Simulation summary

At the PBEsol level, the aluminum niobium oxide AlNbO4 [Cmcm, orthorhombic] (remark: doubtful: two programs disagree under PBEsol) shows an effective mass of electrons of 2.08 m_0.

According to r2SCAN, Na4MgSi2Se6 [C2, monoclinic] (-2% uniaxial strain along [100]) has an effective mass of electrons of 0.75 m_0.

According to GLLB-SC, the mercury thallium lead bromide HgTl2PbBr4 [C2/m, monoclinic] (-1.5% biaxial strain in the (100) plane, other dimensions held) has an effective mass of electrons of 0.36 m_0.

At the SCAN level, CHF3 [P6_3, hexagonal] (at 3 GPa) shows an effective mass of electrons of 3.95 m_0.

At the r2SCAN+D3(BJ) level, the hafnium platinum selenide HfPtSe4 [P1, triclinic] (remark: doubtful) shows an effective mass of electrons of 0.71 m_0.

According to PBEsol, the zinc bromide ZnBr3 [C2, monoclinic] (on the lattice of CdBr3) (remark: doubtful) has an effective mass of electrons of 1.91 m_0.

At the PBEsol level, CaMg5Se6 [C2/m] (+0.8% biaxial strain in the (100) plane) shows an effective mass of electrons of 0.34 m_0.

At the PBEsol level, Ca5MgTe5S [Cm, monoclinic] (-1.5% biaxial strain in the (100) plane) (remark: doubtful) shows an effective mass of electrons of 0.36 m_0.

According to SCAN, C4H20Al4Cl2P2O6 [P-1, triclinic] has an effective mass of electrons of 1.48 m_0.

According to GFN1-xTB (tight binding), ordered Ge0.5Si2.5N4 [F-43m, cubic] has an effective mass of electrons of 0.58 m_0.

At the PBEsol level, YAlGeO5 [Pbam, orthorhombic] (+1.12% shear strain between [100] and [001]) shows an effective mass of electrons of 0.45 m_0.

According to r2SCAN, Cu2SiSe3 [P21/c] (+0.75% biaxial strain in the (001) plane) (remark: doubtful: the k-points may have missed a band edge, or a crossing of bands) has an effective mass of electrons of 0.17 m_0.